First-principles data

[DFT (r2SCAN)] 2H-WS2 (space group P63/mmc), vacancy of S next to a vacancy of W, 2H polytype, at the measured lattice, charge 0, atom: S with 2 W at 2.35 to 2.37 Å and 1 S at 3.04 Å, 2.5 Å from the defect: Bader charge of S (ground state) = -0.61 e, change in the Bader charge of S (from the perfect crystal) = 0.07 e
[B2GP-PLYP-D3(BJ)//ωB97X-D3(BJ)] gas-phase dissociative ionization e⁻ + BCl2(dmae) → BCl2⁺ + dmae + 2 e⁻, dmae: 2-dimethylaminoethoxo (remark: not checked against measurements): thermochemical threshold energy at 0 K = 13.71 eV
[ωB97M-V/SMD//B3LYP-D4] aqueous cleavage of the Si-O bond of Si(OH)2-O in the ring Si(OH)2O(Si(OH)2O)3 (a cluster model of SiO2) by water (helped by H3PO4), microsolvated by 3 extra waters, 1 mol/L etchant, associative route, not the most favorable path found (remark: this method missed its lab check): Gibbs energy barrier at 25 °C (largest rise from the reactants or any minimum reached first) = 90.9 kJ/mol
[r²SCAN+rVV10 on rev-vdW-DF2 geometries] adsorbate-free Co(0001) surface, ordered monolayer of the phosphonic acid C4H11O3P (R-PO(OH)2 → RPO3H* + ½ H2, R = butyl), 1-molecule cell, 3.17 molecules/nm² (remark: not checked against measurements): reaction energy per molecule (from the uncoated surface and the gas, negative if favourable) = -2.06 eV, work function of the uncoated surface = 5.14 eV
[r²SCAN+rVV10] a free-standing (111) film of 5 cation layers cut from polar orthorhombic (Pca21) ZrO2, polar axis c, with 2 × (O replaced by NH) on each face per 46 Å² cell (remark: not checked against measurements): mean bond length of O bound to 4 cations (at the polarization's negative face) = 2.18 Å, mean Bader charge of O bound to 4 cations (at the polarization's negative face) = -1.34 e
[ωB97M-V//ωB97X-D3(BJ)] the gas-phase dissociation GaF3(CO)⁻ → GaF2(CO)⁻ (as loosely held pieces) + F (remark: not checked against measurements): dissociation energy at 0 K = 4.17 eV
[PBEsol ΔSCF on r²SCAN+rVV10 geometries] hydroxylated (1̄11) surface of monoclinic HfO₂ with 2.3 terminal and 2.3 bridging OH groups per nm², C atom (in CH3O3S; bonded to 3 H and S) of the adsorbed product of the step OH* + MeSO3H → O3SMe* + H2O, coverage = 0.76/nm2 (remark: its lab check passed, but had no case like this; the product may have lower forms): core-level C 1s binding energy (from the vacuum level of the adsorbate-free surface, calibrated to one measured line) = 291.21 eV
[harmonic transition-state theory on r²SCAN+rVV10//rev-vdW-DF2] Si* + MoCl₅* → SiCl* + MoCl₄* on Si-terminated Mo₅Si₃(110) (remark: the same calculation in rev-vdW-DF2 missed its lab check on barriers; a bond is so stretched that an adsorbate may be little more than its pieces; further bonds break past the saddle): log10 of the backward rate constant in s⁻¹ (300 °C, per site at unit coverages) = -7.0
[r²SCAN+rVV10] wurtzite CoO(0001) with 5.7 bridging OH per nm² (a model of cobalt's native oxide), reaction Ru(tmm)(CO)3 → C7H5O3Ru* + H* (by C-H scission, and then H2O leaves to the gas, taking the surface's OH with it; Ru(tmm)(CO)3 = tricarbonyl(trimethylenemethane)ruthenium), 1.40 nm² cell: Bader charge of the reacting Co atom at the transition state = 1.23 e, Bader charge of the reacting O atom at the transition state = -1.23 e, Bader charge of the reacting C atom at the transition state = -0.54 e, Bader charge of the reacting H atom at the transition state = 0.47 e
[r²SCAN+rVV10] bare C54-TiSi₂(001) slab, reaction C3H9Si* + H2O → C3H10Si + OH* at a full inhibitor layer of (dimethylamino)trimethylsilane (bound by SiMe3(NMe2) → SiC3H9* + C2H6N*; 1.3 per nm²), 1.57 nm² supercell (remark: this method missed its lab check on layers' densities and losses; the slab has a lower form): activation barrier (from the adsorbed state) = 0.60 eV, transition-state energy (relative to the separated reactants) = -0.10 eV, reaction energy (from the separated reactants to the adsorbed products) = -1.35 eV, reaction energy (from the separated reactants to the separated products) = -0.69 eV, desorption energy of the gaseous product = 0.66 eV
[rev-vdW-DF2 on r²SCAN+rVV10 geometries] one In atom on free-standing monolayer 1T-PtS2 with one S vacancy in the upper face (remark: the same calculation in r2SCAN+rVV10 missed its lab check): binding energy (at its deepest site, against the free atom, positive if bound) = 2.64 eV, energy relative to the free atom (at the transition state for passing through) = -0.32 eV, energy relative to an adatom on the pristine sheet (at its deepest site) = -1.06 eV, energy relative to an adatom on the pristine sheet (at the transition state for passing through) = 1.27 eV
[HSE06-D3//r²SCAN+rVV10] acetylacetone (enol) adsorbed on Si0.5Ge0.5(100), with OH on each dimer's Si and H on its Ge, on alternate sides of the row, coverage 0.82 per nm², reacted: 1 of its O on 1 Si, 1 of its C on 1 Ge, inserted into a surface bond, and in the surface 1 Ge-Si bond opened (remark: not checked against measurements; one random arrangement of the alloy; other products may be lower): reactive adsorption energy from the gas (negative if exothermic) = -1.03 eV
[rev-vdW-DF2 on r²SCAN+rVV10 geometries] amorphous hydrogenated silicon with 10 at.% hydrogen content (simulated as H₁₂Si₁₀₈), reaction Si-Si + HF → Si-F + H-Si of one molecule with one Si-Si bond, mean of representative bonds, n = 2 (remark: the same calculation in r2SCAN+rVV10 missed its lab check on reaction energies; a learned potential made the glass; some cells of the glass have a lower form; many such bonds gave no path): reaction energy (from the free gas and the empty glass, negative if favourable) = -0.15 eV
[B2GP-PLYP-D3(BJ)//ωB97X-D3(BJ)] gaseous SiH3(iBu), name: isobutylsilane (remark: not checked against measurements): vertical ionization energy = 10.51 eV, adiabatic ionization energy = 9.49 eV
[rev-vdW-DF2] HN(CH₃)₂(ads) → N(CH₃)₂(ads) + H(ads) on HfSi(210) (Si termination, b < c < a setting) (remark: not checked against measurements): reaction energy (each species adsorbed separately) = 0.41 eV
[PBEsol on HSE06 geometries] diamond cubic silicon (space group Fd3̄m), Mo(Si) center, charge -1, spin 1/2, about D2d symmetry, nucleus: Si with 4 Si at 2.35 to 2.36 Å, 4.51 Å from the atom with the most spin, mean of 8 alike (remark: the isotropic part lacks core polarization): isotropic ²⁹Si hyperfine coupling a = 1.54 MHz, axial ²⁹Si hyperfine coupling b (A∥ = a + 2b) = -0.23 MHz
[DFT (r2SCAN)] the coincidence interface of Cu(111) with Al-terminated wurtzite AlN(0001), matched at 13:9 surface cells, rotated by 13.9°, AlN strained by -2.2% and -2.2% (remark: this method missed its lab check; an idealized interface; depends a little on the partner's thickness): work of adhesion = 3.15 J/m²
[DFT (r2SCAN)] amorphous In-Zn mixed oxide with a molar In-to-Zn ratio of 1:5, H atom (neighbours Zn at 1.65 Å (which has 3 O), Zn at 1.68 Å (3 O); nearest O at 2.71 and 2.74 Å) at an O vacancy holding two H (charge +1; as two H on metals; the missing O was bonded to 4 Zn; nearest metals Zn at 1.8 Å, Zn at 1.9 Å, Zn at 2.3 Å, Zn at 2.4 Å and Zn at 3.1 Å) (remark: a learned potential made the glass; the structure isn't a minimum in HSE06; this form is never the stable one in HSE06): isotropic ¹H hyperfine coupling = 2.4 MHz, principal ¹H hyperfine value (smallest in size) = 0.7 MHz, principal ¹H hyperfine value (middle in size) = 1.9 MHz, principal ¹H hyperfine value (largest in size) = 4.5 MHz
[hybrid DFT (HSE06)] wurtzite zinc oxide, C(O) center, charge +1, spin 3/2, about C3v symmetry, nucleus: Zn with 3 O at 1.93 to 1.94 Å and 1 C at 2.14 Å, 2.14 Å from the atom with the most spin, mean of 3 alike (remark: this charge is never the stable one): quadrupole coupling eQVzz/h of ⁶⁷Zn = 32.7 MHz, field-gradient asymmetry η = 0.08, net spin on the atom (in its Voronoi cell) = 0.110 electrons, net s spin on the atom (in its PAW sphere) = 0.001 electrons, net p spin on the atom (in its PAW sphere) = 0.038 electrons, net d spin on the atom (in its PAW sphere) = 0.051 electrons
[DFT (PBEsol)] cluster of 3 Ir atoms on the bare GaN(101̄0) surface, lowest-energy structure found, unreacted with the surface (remark: the same calculation in r2SCAN+rVV10 missed its lab check): binding energy per atom against isolated adatoms (positive if bound) = 1.61 eV, energy to detach one atom as an isolated adatom = 2.45 eV, energy per atom relative to the bulk metal = 2.57 eV, binding energy per atom against free atoms (positive if bound) = 5.81 eV
[r²SCAN+rVV10] zinc blende Al₀.₇₅Sc₀.₂₅N doped with 8.33% In on the cation sites, fully relaxed Al₃₂Sc₁₂In₄N₄₈ supercell, one special quasi-random structure (remark: not checked against measurements): lattice constant a = 4.539 Å
[DFT (LDA)] layer-ordered wurtzite AlN with La on 16.7% of cation sites, filling one basal plane after the next adjacent one, Al₄₀La₈N₄₈ supercell, zero stress (remark: the same calculation in r2SCAN+rVV10 missed its lab check): electromechanical coupling kt² = 7.5 %
[harmonic transition-state theory on r²SCAN+rVV10//rev-vdW-DF2] the reaction Ir(CO)2* → Ir(CO)* + CO* on Si-terminated IrSi(011) (axes b < a < c) (remark: the same calculation in rev-vdW-DF2 missed its lab check on barriers; the barrier may be too low, as DFT didn't follow the whole path): log10 of the forward rate constant in s⁻¹ (200 °C) = -2.9, log10 of the forward rate constant in s⁻¹ (300 °C) = -0.3, log10 of the forward rate constant in s⁻¹ (400 °C) = 1.6, log10 of the backward rate constant in s⁻¹ (300 °C, per site at unit coverages) = 5.6
[LAK + Landauer transport] the Σ13 (320)[001] symmetric tilt grain boundary in L12 Al3Sc (remark: the same calculation in r2SCAN missed its lab check on pure metals' clean boundaries; a lower structure may exist): specific resistance = 2.43 fΩ m², mean electron reflection probability = 58.1 %, Landauer conductance per area = 0.2395 ×10¹⁵ S/m²
[HISS] interstitially incorporated H close to where the SiO₂ film meets the Si(001) substrate in model 2, 0.4 Å into Si, measured from interface 2, 2 Si bonds (q = +1), 1 Si bonds (q = -1) (remark: one site in one model; a metastable level in HSE06; the same calculation in HSE06 missed its lab check): transition level above valence band of Si (0/-1) = 1.11 eV
[harmonic transition-state theory on optB88-vdW//rev-vdW-DF2] reaction Al(N(CH3)2)(Me-amd)* → Al(N(CH3)2)* + Me-amd* on Al-terminated θ-CuAl2(001), Me-amd: N,N'-dimethylacetamidinate (remark: the same calculation in rev-vdW-DF2 missed its lab check on barriers): log10 of the forward rate constant in s⁻¹ (200 °C) = 5.3, log10 of the forward rate constant in s⁻¹ (300 °C) = 6.7, log10 of the forward rate constant in s⁻¹ (400 °C) = 7.8, log10 of the backward rate constant in s⁻¹ (300 °C, per site at unit coverages) = 4.9
[DFT (r2SCAN)] Zr₃Al (space group Pm3̄m), Al_Zr-V_Zr pair (remark: not checked against measurements): migration volume = -0.1 Å³, Vineyard attempt frequency = 34 THz, magnitude of the saddle's imaginary frequency = 1.8 THz
[a mean-field microkinetic model on rev-vdW-DF2 (worse than guessing on published processes)] thermal ALD of Rh on Rh(211) from Rh(C2H4)2(acac), then O2, doses: 10 Pa for 2 s then 100 Pa for 10 s, with 5 s purges, acac: acetylacetonate (remark: this model missed its lab check; every site acts as a step edge in the model; the model has no sink for the precursor's carbon, so any that stays limits growth; saturation is unsure, as dense layers rebuild the surface; self-limited growth, with solid C favoured): net Rh growth per cycle (100 °C) = 1.2 atoms/nm²
[rev-vdW-DF2] CH₂CHCHCH₂ on the (0001) surface of ruthenium (remark: this method missed its lab check on binding energies): harmonic free energy of adsorption at 10 Pa (200 °C) = -1.20 eV, harmonic free energy of adsorption at 10 Pa (300 °C) = -0.91 eV, harmonic free energy of adsorption at 10 Pa (400 °C) = -0.63 eV
[LC-ωPBE-D3(BJ)/SMD//B3LYP-D4 with no outer waters] aqueous conversion of [Sb(C3H2O4)(OH)(H2O)] (seesaw, singlet, ligand bound by 2 carboxyl O) to [Sb(C3H2O4)(OH)] (trigonal pyramidal, singlet, ligand bound by 2 carboxyl O), balanced by liquid water; ligand, in any protonation state: malonate (remark: not checked against measurements): standard Gibbs energy change at 25 °C = -0.3 kJ/mol
[LAK on r²SCAN geometries] amorphous 3:1:2 indium-gallium-zinc oxide, In atom (neighbours O at 2.07, 2.11, 2.11 and 2.16 Å; nearest metal Zn at 3.16 Å; 2.31 Å from the defect) at an O vacancy (charge +2; the missing O was bonded to 3 In and 1 Ga; nearest metals Ga at 2.2 Å, In at 2.3 Å, In at 2.4 Å, In at 2.5 Å and Zn at 3.2 Å) (remark: such values missed their lab check, which had only other elements; a learned potential made the glass): quadrupole coupling C_Q of ¹¹⁵In = 383 MHz, field-gradient asymmetry η = 0.64
[ωB97M-V//ωB97X-D3(BJ)] gas-phase reaction Sc(OH)⁺ → Sc + OH⁺ (remark: not checked against measurements; unsure, as CCSD(T) disagrees): dissociation energy at 0 K = 11.64 eV